Computed values

compound, space group, functional, volume per atom [Å^3/atom]
MgRh₂B₂, I4/mmm, r²SCAN+rVV10, 11.5